Simulation summary

We ran r2SCAN meta-GGA on Ca5N5V (Pbcm) and found that its bulk modulus K is 101 GPa. When the (110) surface of AgHg2BS4 (Pmn21) is calculated with r2SCAN+rVV10 (remark: perhaps lowered by a distortion), the specific surface energy is 0.34 J/m2. When Li4TaNb3O12 (R3) is calculated with r2SCAN meta-GGA, the heat of formation is -2.83 eV per atom. When BaPd2S4 (P21/m) is calculated with HSE06 hybrid DFT, the calculated E_g (direct) is 1.95 eV. When Al4Au3Sr (P4/mmm) is calculated with r2SCAN meta-GGA, the mass density is 8.10 g/cm^3, the signed distance to the hull of all other phases (positive above) is -1 meV per atom, the cohesive energy per atom is 3.92 eV per atom and the Fermi-level density of states is 0.37 per eV per atom. We ran derived from AMSET without the carriers' screening of phonons (r2SCAN's bands fitted to HSE06's, with spin-orbit coupling), and from the phonons' Boltzmann equation (r2SCAN) on Al2GeS (I-42d) and found that its maximum n-type thermoelectric figure of merit at 600 K (κ_L scaled from 300 K) is 0.121. We ran G0W0 from r2SCAN on CaO6SnTi2 (Amm2) and found that its calculated direct–fundamental quasiparticle gap difference (G₀W₀, electron–hole interaction neglected) is 0.00 eV. When Au3P2Rb3 (R-3m) is calculated with r2SCAN+rVV10, the volume is 28.3 A^3/atom. We ran r2SCAN meta-GGA on In3S4 (Fd-3m) and found that its current spin polarization P (majority minus minority) is 0.00 %, its smallest principal value of the plasma frequency tensor is 3.55 eV, its plasma frequency maximized over polarization directions is 3.55 eV, its ρ × λ is 23.8 10⁻¹⁶ Ω m², its resistivity times electron mean free path along the axis where the product is smallest is 23.8 10⁻¹⁶ Ω m² and its ρλ figure of merit along the least favorable axis is 23.8 10⁻¹⁶ Ω m². When the (110) facet of Ag2O3Si (Cmc2_1) is calculated with r2SCAN meta-GGA, the ionization energy is 6.76 eV. We ran r2SCAN meta-GGA on Sr3La4O9 (Cc) and found that its BTE-calculated LTC along the a axis at room temperature using r2SCAN is 2.44 W/m-K, its lattice thermal conductivity along the b axis at room temperature (BTE, r2SCAN) is 2.43 W/m-K, its c-axis κ_lat at room temperature from first-principles Boltzmann transport (r²SCAN) is 2.39 W/m-K, its phonon mean free path at 50% cumulative lattice thermal conductivity at room temperature (BTE, r2SCAN) is 23.6 nm, its directionally averaged lattice thermal conductivity κ_l at room temperature for a monoisotopic composition (Peierls–Boltzmann equation, r2SCAN) is 2.41 W/m-K and its τ_4ph⁻¹/τ_tot⁻¹ for heat-carrying modes (r2SCAN-BTE, T = 300 K) is 7.5 %. When CrFeO6Y2 (P2_1/c) is calculated with r2SCAN+U, the heat of formation is -3.04 eV per atom.